Calculated properties

[r²SCAN+rVV10] clean (10-10)-oriented AlN surface, neutral Ca atom on Al's site, 1.23 nm² surface cell (remark: includes a rearrangement of the surface): Bader atomic charge of Ca in layer 1 = 1.53 e, Bader charge of Ca in the first subsurface layer = 1.45 e, Bader charge of Ca in the third atomic layer = 1.42 e, net Bader charge on the Ca atom, fourth atomic layer = 1.42 e
[DFT-r2SCAN] cubic ZnS, Ca at the Zn position: Bader charge on Ca for defect charge state q = 0 = 1.48 e
[DFT-r2SCAN] tetragonal BaTiO3, Ca at the Ti position (remark: the perfect host is probably unstable at 0 K): Bader charge on Ca for defect charge state q = 0 = 1.55 e, Bader charge on Ca for defect charge state q = -2 = 1.52 e